Computed values

At the r2SCAN on r2SCAN+rVV10 geometries level, I41/amd TiO₂ (anatase) as a freestanding (101) slab 6 cation layers thick (2×1 supercell, non-passivated, 2 Y_Ti and 1 V_O in each 39 Å² cell, dopants placed in the outermost cation layer) (remark: not checked against measurements) shows a solution energy (taking up bixbyite Y2O3 and giving off rutile TiO2) of 0.677 eV per Y and a change in vacuum-level offset upon doping (face nearer the dopants minus far face) of -1.26 eV.

At the r2SCAN+rVV10 level, a free-standing (001) slab of polar orthorhombic (Pca21) Hf₀.₅Zr₀.₅O₂ with 6 cation layers (polar axis c, Hf and Zr in alternate planes, 1×2 cell, with 2 × (OH⁻ added on the positive face and H⁺ added on the negative face), doped with 1 Y for Hf and 1 interstitial H per 53 Å² cell, dopants in the outermost cation layer at the polarization's negative face) (remark: not checked against measurements) shows a ΔE_sol for host + bixbyite Y₂O₃ + H₂O → doped host + monoclinic HfO₂ of -1.775 eV per Y.